Calculated properties

When (cyclopentadienyl)tris(dimethylamido)hafnium adsorbed on α-cristobalite SiO2(101) with 4.9 NH2 per nm² (1.63 nm² cell) is calculated with transition-state theory on HSE06-D3(BJ)//r2SCAN+rVV10 (remark: not checked against measurements; the slab has a lower form; the surface is metastable, as it has a lower form), the Arrhenius activation energy for molecular desorption (250 °C) is 0.83 eV, the log10 of the molecular desorption rate constant in s⁻¹ at 150 °C is 8.9, the log10 of the molecular desorption rate constant in s⁻¹ at 250 °C is 10.8, the log10 of the molecular desorption rate constant in s⁻¹ at 350 °C is 12.1 and the log10 of the molecular desorption rate constant in s⁻¹ at 450 °C is 13.0.
When the reaction HfCl4 → HfCl3* + Cl* at a full inhibitor layer of butylsilane (bound by SiH3(nBu) → SiC4H10* + H2; 6.3 per nm²), less one molecule per cell, on Ru (0001), bare (1.57 nm² periodic slab model) is calculated with r2SCAN+rVV10 (remark: the inhibitors move aside, over an unknown barrier; the reference layer relaxed to a lower form), the transition-state Hf–Cl distance (reacting atoms) is 3.35 Å, the transition-state Hf–Ru distance (reacting atoms) is 2.51 Å and the transition-state Cl–Ru distance (reacting atoms) is 2.92 Å.
When the reaction [C6H6N]* + Si(OH)(OtBu)3 → OH* + [C6H6N]Si(OtBu)3* (Si(OH)(OtBu)3 = tris(tert-butoxy)(hydroxy)silane) at a full inhibitor layer of aniline (bound by aniline → C6H6N* + ½ H2; 2.7 per nm²) on W (110), bare (1.48 nm² supercell, gas pressure 10 Pa) is calculated with transition-state theory on rev-vdW-DF2//r2SCAN+rVV10 (remark: not checked against measurements; an unconfirmed saddle; the product can fall back, so it assumes a further step that takes 1 s; with estimated vibrations), the log10 of net reaction events per site per second at 150 °C, disregarding competing reactions is -12.0, the log10 of net reaction events per site per second at 250 °C, disregarding competing reactions is -11.9 and the log10 of net reaction events per site per second at 350 °C, disregarding competing reactions is -12.7.
When MoCl5 adsorbed on a full inhibitor layer of (dimethylamino)trimethylsilane (bound by SiMe3(NMe2) + H* → SiC3H9* + C2H7N; 3.1 per nm²), less one molecule per cell, on hydroxylated monoclinic HfO2(-111), with 2.3 terminal OH and 2.3 bridging OH per nm² (1.31 nm² cell) is calculated with HSE06-D3(BJ)//r2SCAN+rVV10 (remark: not checked against measurements; the reference layer relaxed to a lower form), the adsorption energy for molecular (undissociated) adsorption, negative if favorable is -1.66 eV.
When the reaction Ru(EtCp)2 → Ru(EtCp)* + EtCp* (Ru(EtCp)2 = bis(ethylcyclopentadienyl)ruthenium) at a full inhibitor layer of butanoic acid (bound by nPrCOOH → C4H7O2* + ½ H2; 6.1 per nm²), less one molecule per cell, on Cu (111), bare (1.48 nm² periodic slab model) is calculated with optB88-vdW//r2SCAN+rVV10 (remark: not checked against measurements; a surface atom is drawn up, over an unknown barrier; from a constrained structure, not a true saddle; the inhibitors move aside, over an unknown barrier), the apparent barrier (transition state vs. separated reactants) is 3.56 eV and the activation energy from the adsorbed state is 4.31 eV.
We ran transition-state theory on rev-vdW-DF2//r2SCAN+rVV10 on the reaction Mo(MeCp)(CO)2(NO) → Mo(MeCp)(CO)2(NO)* (between the inhibitors; Mo(MeCp)(CO)2(NO) = dicarbonyl(methylcyclopentadienyl)(nitrosyl)molybdenum) at a full inhibitor layer of acetylacetone (enol) (bound by Hacac → C5H7O2* + ½ H2; 3.4 per nm²), less one molecule per cell, on bare (100) face of TiN (1.78 nm² supercell, gas pressure 10 Pa) (remark: not checked against measurements; from a constrained structure, not a true saddle; the top may be a constrained point on the way into the layer; with estimated vibrations) and found that its log10 of net reaction events per site per second at 150 °C, disregarding competing reactions is -6.6.